First-principles data

Task: estimate the DFT-HSE06 result for H_i close to the Si(111)–SiO<sub>2</sub> boundary (depth of 3.4 Å in amorphous SiO<sub>2</sub> from interface 1, 1 O neighbor(s) in charge state +1, 1 Si neighbor(s) in charge state -1) (remark: one site in one model; one charge is only metastable; its rebonding leaves an atom further out short of a bond; the H stays a proton, with its electrons on the stack's own atoms; this method missed its lab check).
Answer: transition level above valence band of Si (+1/0) 1.63 eV, transition level below conduction band of Si (+1/0) -0.51 eV, transition level above valence band of amorphous SiO2 (+1/0) 5.17 eV and transition level below conduction band of amorphous SiO2 (+1/0) 2.30 eV

Task: estimate the HISS result for a V_N–2H complex near the Si<sub>2</sub>N<sub>2</sub>O/Si(001) interface (d<sub>int</sub> = 0.2 Å (in Si, from interface #1)) (remark: one site in one model; a metastable level in HSE06; the passivant doesn't stay bonded at the defect; the defect moves or rebonds away from this site; the same calculation in HSE06 missed its lab check).
Answer: transition level above valence band of Si (+3/+2) 0.12 eV

Q: What does DFT-HSE06 give for a regular Si-Si bond decorated with 2 F near the Si(001)/Si<sub>4</sub>O<sub>5</sub>N<sub>2</sub> interface (a-Si<sub>4</sub>O<sub>5</sub>N<sub>2</sub> side of interface 2, d = 0.1 Å) (remark: one site in one model; one charge is only metastable; this method missed its lab check)?
A: The transition level above valence band of Si (+2/0) is -0.50 eV.